First-principles data

r²SCAN+rVV10 predicts that BaLaSb [No. 129] (remark: the magnetic order is undecided) has a magnetic moment of 0.50 μ_B/atom.
r²SCANh gives Ag<sub>16</sub>PbCd<sub>8</sub>Ge<sub>7</sub>S<sub>32</sub> [No. 1] a magnetic moment of 0.00 μ_B/atom.
DFT (r2SCAN) gives Ti<sub>2</sub>TaCN<sub>2</sub> [No. 194] a magnetic moment of 0.00 μ_B/atom.
DFT (r2SCAN) predicts that NiZnSi [No. 216] has a magnetic moment of 0.00 μ_B/atom.
r²SCAN+rVV10 predicts that CuNiVO<sub>4</sub> [No. 74] (remark: the magnetic order is undecided) has a magnetic moment of 0.00 μ_B/atom.
DFT (r2SCAN) predicts that Ti<sub>6</sub>Sn<sub>2</sub>N [No. 225] has a magnetic moment of 0.00 μ_B/atom.
r²SCAN+rVV10 predicts that MgTa<sub>6</sub>Se<sub>3</sub> [No. 139] has a magnetic moment of 0.00 μ_B/atom.
r²SCAN+rVV10 gives YF3 [P-3c1] a magnetic moment of 0.00 μ_B/atom.
DFT (r2SCAN) gives CuSc<sub>7</sub>Zr<sub>8</sub>N<sub>16</sub> [No. 8] a magnetic moment of 0.00 μ_B/atom.
DFT (r2SCAN) predicts that Hf<sub>5</sub>In<sub>2</sub>H<sub>4</sub> [No. 139] has a magnetic moment of 0.00 μ_B/atom.
r²SCAN+rVV10 predicts that CuCd<sub>2</sub>InSe<sub>4</sub> [No. 8] has a magnetic moment of 0.00 μ_B/atom.
r²SCAN+rVV10 predicts that Ba4Te3 [I-43d] has a magnetic moment of 0.28 μ_B/atom.
DFT-PBEsol gives KSc<sub>3</sub>Zr<sub>2</sub>Os<sub>2</sub>Ir<sub>2</sub>Au<sub>2</sub> [No. 123] a magnetic moment of 0.00 μ_B/atom.
hybrid DFT (HSE06) gives SrBiSbO<sub>6</sub> [No. 149] a magnetic moment of 0.00 μ_B/atom.
DFT (r2SCAN) gives Co<sub>2</sub>FeAl [No. 123] a magnetic moment of 1.25 μ_B/atom. Experimentally, Co2FeAl (L2_1, Fm-3m) has a saturation moment per atom of 1.32 μB (4 K).
r²SCAN+rVV10 predicts that La<sub>2</sub>GaO<sub>2</sub>Cl [No. 63] has a magnetic moment of 0.00 μ_B/atom.